DFT results

HfSiO4 (I41/amd), interstitial H next to interstitial H, in its lowest form at each charge by HSE06 (remark: the pair may not be bound; not checked against measurements) -> algebraically smallest eigenvalue of P_ij, the elastic dipole tensor, in the +2 charge state with E_F at the valence-band edge (positive if the crystal expands) -0.5 eV, middle principal elastic dipole moment at charge +2, Fermi level at VBM (sign convention: positive expands the crystal) 6.8 eV, largest principal elastic dipole component, q = +2, Fermi level referenced to and set at the VBM (positive sign for lattice dilation) 12.7 eV
the gas-phase dissociative ionization e⁻ + RuO2Cl2 → RuOCl2 + O⁺ + 2 e⁻ by r2SCAN-D4//ωB97X-D3(BJ) (remark: not checked against measurements; a ground state's spin is unsure) -> E_th (thermochemical, 0 K) 17.93 eV
OH-terminated m-ZrO2(-111) (4.5 bridging OH nm⁻²), C atom (in C4H12NSi; bonded to 3 H and C; one of 2 alike) of the adsorbed product of the step O-H* + SiH2(NEt2)2 → O-SiH2(NEt2)* + HNEt2, 0.75 nm⁻² coverage by PBEsol ΔSCF on r2SCAN+rVV10 geometries (remark: not checked against measurements; the product may have lower forms) -> core-level C 1s binding-energy shift (relative to C bonded to 3 H and C in gaseous SiH2(NEt2)2) -0.63 eV
bare TiN(100) slab, inhibitor layer of 1-octanethiol (bound by OctSH → C8H17S* + ½ H2), 1.78 nm² of surface per supercell by optB88-vdW//r2SCAN+rVV10 (remark: r2SCAN+rVV10 missed its lab check on layers' densities and losses) -> reaction energy per newly adsorbed molecule as the surface density rises from 3.9 to 4.5 molecules/nm² -2.05 eV, reaction energy per newly adsorbed molecule as the surface density rises from 4.5 to 5 molecules/nm² -2.05 eV
gas-phase ion-pair formation e⁻ + SiF4(NHMe2) → SiF4⁻ + HNMe2⁺ + e⁻ by PBE0-D3(BJ)//ωB97X-D3(BJ) (remark: not checked against measurements) -> E_th (thermochemical, 0 K) 8.80 eV
In-Ga-Zn oxide (amorphous, 3:1:1 metal atomic ratio), In atom (bonded to 5 O at 2.05 to 2.29 Å), defect-free quenched configuration #4 by LAK on r2SCAN geometries (remark: such values missed their lab check, which had only other elements; a learned potential made the glass) -> quadrupole coupling constant C_Q of ¹¹⁵In 239 MHz
gas-phase reaction Al(C2H5)2(dmap) → Al(dmap) + CH3CH2CH2CH3, dmap: 1-dimethylamino-2-propoxide by rev-vdW-DF2//PBE0-D3(BJ) (remark: not checked against measurements) -> molar enthalpy of reaction at 298 K 110.3 kJ mol⁻¹
densified SiO2 glass, reaction Si-O + H2O → Si-OH + H-O of one molecule with one Si-O bond, for one 1.62 Å Si–O bond chosen for its low-energy transition state, attacked Si coordinated by 4 O, leaving O by 2 Si, Si–O–Si angle 138° by r2SCAN+rVV10 (remark: this method missed its lab check on reaction energies; the glass is a bond-switching model) -> ΔG_rxn (25 °C, each gas at 1 bar) -0.22 eV, ΔG_rxn (400 °C, each gas at 1 bar) 0.39 eV, ΔG_rxn (900 °C, each gas at 1 bar) 1.17 eV
Mo interstitial in a-Nb2O5, ensemble mean over amorphous models, lowest-energy site in each by HSE06 on r2SCAN geometries (remark: not checked against measurements; a learned potential made the glass) -> (6+/5+) defect level above the top of the valence band 2.43 eV, (5+/2+) defect level above the top of the valence band 3.32 eV, (2+/+) defect level above the top of the valence band 3.35 eV, (+/0) defect level above the top of the valence band 3.69 eV
gaseous BH(OH)2, name: dihydroxyborane by B2GP-PLYP-D3(BJ)//ωB97X-D3(BJ) (remark: not checked against measurements) -> vertical ionization energy 12.38 eV, adiabatic ionization potential 11.14 eV
breaking of the Si-N bond by F⁻(aq) in silicon nitride modeled as the cluster Si(NH2)(OH)2-N(SiH3)2, 3 additional explicit water molecules, 1 M etchant, associative mechanism by PBE0-D3(BJ)/SMD//B3LYP-D4 (remark: this method missed its lab check) -> ΔG(separated reactants → reactant complex) at 25 °C 12.2 kJ mol⁻¹, activation free energy from the separated reactants to the first transition state (Si–F bond formation) at 25 °C 46.9 kJ mol⁻¹, Gibbs free energy change for forming the intermediate adduct from the separated reactants at 25 °C 34.7 kJ mol⁻¹, ΔG of TS2 vs. separated reactants (Si–N cleavage, 25 °C) 78.4 kJ mol⁻¹, product-complex free energy at 25 °C, referenced to the free reactants -6.9 kJ mol⁻¹
wurtzite GaN with Li on 8.33% of the cation sites and Si on 16.7% of the cation sites, stress-free, one quasi-random Ga36Si8Li4N48 cell by r2SCAN+rVV10 -> effective coordination of N atoms 3.7, d_mean(N), bond length 1.897 angstrom
bare α-Al2O3(0001) slab, ordered monolayer of the carboxylic acid C13H10O2 (R-COOH → RCOO* + H*, R = biphenyl-4-yl, H* on a surface anion) by optB88-vdW on rev-vdW-DF2 geometries (remark: not checked against measurements; a small difference, which magnifies errors) -> reaction energy per additional molecule as coverage goes from 2.56 to 3.41 nm⁻² (negative if favourable) -3.9 eV, reaction energy per additional molecule as coverage goes from 3.41 to 5.11 nm⁻² (negative if favourable) -3.0 eV
Ru(0001)-p(2×2)-O (θ = 1/4, hcp sites), surface Ru atom (bonded to 9 Ru, and to C of the adsorbate; 1.1 Å below the adsorbate-free surface's top heavy atom) beside reacted CF (split into CO (with O from the slab, on Ru) and F (on Ru)), 0.99 nm⁻² coverage by r2SCAN+rVV10 (remark: other products may be lower) -> shortest Ru-Ru bond distance 2.64 angstrom, Ru-Ru bond length (max) 2.74 angstrom, Ru–C(ads) bond length 1.89 angstrom
the gas-phase reaction Al(dmap)Cl2 → Al(CH3NCH2CH(CH3)O)Cl2 + CH3, dmap: 1-dimethylamino-2-propoxide by a collision-limit estimate on r2SCAN-D4//PBE0-D3(BJ) with Lindemann falloff (remark: not checked against measurements) -> log10 of the upper-bound rate coefficient in s⁻¹ (300 °C, 100 Pa N2 buffer gas) -6.1
gas-phase dissociative ionization e⁻ + TiF4(OMe2) → TiF3(OMe2) + F⁺ + 2 e⁻ by ωB97M-V//ωB97X-D3(BJ) (remark: not checked against measurements) -> E_th (thermochemical, 0 K) 22.73 eV
InGaZnO4 quenched into the amorphous state at 270 K ps⁻¹, Zn atom (with a share of the trapped electrons; neighbours O at 1.91, 1.94 and 2.07 Å; nearest metal In at 2.66 Å; 1.99 Å from the defect) at an O vacancy holding one H (charge -1; as H on metal; the missing O was bonded to 1 In and 3 Zn; nearest metals In at 1.6 Å, In at 1.8 Å, Zn at 2.0 Å, Zn at 3.6 Å and In at 3.9 Å) by LAK on r2SCAN geometries (remark: such values missed their lab check; a learned potential made the glass; metals trap two of the electrons, and in HSE06 such forms are almost never as stable as charge +1; includes a lasting rearrangement of the glass; the sign means little, as η is near 1) -> electric quadrupole interaction constant C_Q(⁶⁷Zn) -15.9 MHz, electric field gradient asymmetry parameter 0.96
bare W(110), Cl atom (bonded to 3 W of the surface) of the adsorbed product of the step HfCl4 → HfCl3* + Cl*, coverage 0.88 per nm² by r2SCAN ΔSCF on r2SCAN+rVV10 geometries (remark: its lab check passed, but had no case like this; the product may have lower forms) -> binding energy E_b of the chlorine 2p3/2 level with respect to the Fermi energy after calibration to one experimental line 199.61 eV
reaction CH3* → CH2* + H* on Al-terminated RuAl(100) precovered with 7.4 CH3 per nm², slab area 1.07 × 10⁻¹⁴ cm² per cell by RPBE//rev-vdW-DF2 (remark: the layer rearranges into a higher form than its reference, and a lower one may exist) -> activation energy from the adsorbed reactant 1.58 eV
Cu2O(100) with 5.6 bridging OH per nm² (a model of copper's native oxide), reaction O-H* + RuO4 → O-RuO3(OH)*, 1.43 nm² cell by rev-vdW-DF2//r2SCAN+rVV10 (remark: not checked against measurements) -> reaction energy to the adsorbed products, relative to the separated reactants -1.17 eV
unsupported 6-cation-layer HfO2 (010) slab cleaved from the monoclinic P21/c phase, with 2 adsorbed HCl per face in a 26 Å² surface unit cell by r2SCAN+rVV10 (remark: the same calculation in HSE06 missed its lab check; sensitive to the arrangement of H; the k-mesh can miss a band edge) -> IP (bulk VBM, average of both sides) 8.44 eV
Ge-substituted Hf0.5Zr0.5O2 with the tetragonal P42/nmc structure and an Ge cation fraction of 6.25%, on a (111) polar-phase template at +2% epitaxial strain, in its own energetically favored orientation, one Hf15Zr15Ge2O64 quasirandom configuration by r2SCAN (remark: the same calculation in r2SCAN+rVV10 missed its lab check; the tetragonal cell is distorted, and is tetragonal only on average) -> energy difference from the polar Pca2_1 film, E − E_film(Pca2_1) -7.3 meV per formula unit
the reaction Rh(Me-amd)(CO)2(g) + 5/4 O2(g) → Rh(s) + 2 HCN(g) + 3 CO(g) + CH4(g) + 3/2 H2O(g), Me-amd: N,N'-dimethylacetamidinate by ωB97M-V with measured sublimation enthalpies (remark: this method missed its lab check) -> ΔH(298 K) of reaction -3.04 eV
hafnium atom replacing selenium in a free-standing 1T-HfSe2 monolayer by r2SCAN+rVV10 (remark: such values missed their lab check) -> (2+/+) defect level above the top of the valence band 0.34 eV, (2+/+) defect level below the bottom of the conduction band 0.61 eV, vacuum-referenced (+2/+1) charge transition level -5.55 eV, (-/2-) defect level above the top of the valence band 1.40 eV, (-/2-) defect level below the bottom of the conduction band -0.45 eV, vacuum-referenced (-1/-2) charge transition level -4.50 eV
the aqueous equilibrium [MnF2(H2O)4] + F⁻ ⇌ [MnF3(H2O)3]⁻ + H2O by ωB97M-V/C-PCM//B3LYP-D4 with no outer waters (remark: the same calculation in ωB97M-V/SMD missed its lab check) -> base-10 logarithm of the binding constant K at 25 °C 8.7
wurtzite Al0.67Sc0.33N with substitutional Zn on 12.5% of cations, charge-compensated by N vacancies on 4.17% of the N sublattice, zero external stress, random alloy modelled by one Al26Sc16Zn6N46 SQS by HSE06 on r2SCAN+rVV10 geometries (remark: this method missed its lab check) -> calculated band gap (counting any defect levels) 1.99 eV
the gas-phase dissociative ionization e⁻ + Al(vinyl)Cl2 → Al(vinyl)Cl⁺ + Cl + 2 e⁻ by r2SCAN-D4//ωB97X-D3(BJ) (remark: not checked against measurements) -> E_th (thermochemical, 0 K) 12.14 eV
isolated neutral Na–La atom pair, lowest-lying state found, unrestricted orbitals by scalar-relativistic PBE0 (remark: unlike r2SCAN's) -> net number of unpaired electrons at 1 Å 2, net number of unpaired electrons at 1.1 Å 2
SiH2N(CH3)2_ads → SiHN(CH3)2_ads + H_ads on silicon-terminated TiSi2(111) with the C54 structure by harmonic transition-state theory on rev-vdW-DF2 (remark: this method missed its lab check on barriers) -> lg(k_fwd/s⁻¹) at 200 °C 6.4, lg(k_fwd/s⁻¹) at 300 °C 7.6, lg(k_fwd/s⁻¹) at 400 °C 8.4, common logarithm of the rate constant of the back reaction in s⁻¹ per site, at 300 °C and unit coverages 7.7
BH3* dissociation to BH2* + H* on O/Mo(110) with 10.7 O atoms/nm², slab area 1.12 × 10⁻¹⁴ cm² per cell by harmonic transition-state theory on rev-vdW-DF2 (remark: this method missed its lab check on clean surfaces' barriers; the layer has a lower arrangement that the search missed; the barrier may be far too high, as the path may not begin at the reactant's lowest pose; the layer rearranges into a higher form than its reference, and a lower one may exist; the barrier may be too low, as DFT didn't follow the whole path; any barrier to entering the layer is left out) -> log10 of the reactive sticking probability at 300 °C, assuming no blocking by the layer 0.0
pristine Cu(111), surface Cu atom (bonded to 9 Cu, and to S of the adsorbate; level with the adsorbate-free surface's top heavy atom; one of 2 alike) beside reacted SOCl2 (split into OS (on Cu) and 2 × Cl (on Cu)), 1.14 nm⁻² coverage by r2SCAN on r2SCAN+rVV10 geometries (remark: other products may be lower) -> ground-state Bader charge of Cu 0.10 e, final-state partial charge on Cu from Bader analysis, including the charge of the core hole 0.59 e, CLS_max − CLS_min for Cu 2p3/2 over like atoms (initial state) 0.07 eV
gaseous CuCl(NH3), name: amminechlorocopper by B2GP-PLYP-D3(BJ)//ωB97X-D3(BJ) (remark: not checked against measurements) -> VEA 0.26 eV, electron affinity (adiabatic) 0.31 eV, vertical detachment energy (VDE) of the anion 0.30 eV